SrZn₂O₃ [#71] was studied in DSH, where its computed energy band gap equals 4.00 eV.
SrAgO2 [C2/m] (+2.4% uniaxial strain along [001]) was studied in r²SCAN+D3(BJ) (remark: without LO-TO splitting), where its highest-frequency Γ mode without LO–TO splitting equals 511 cm^-1.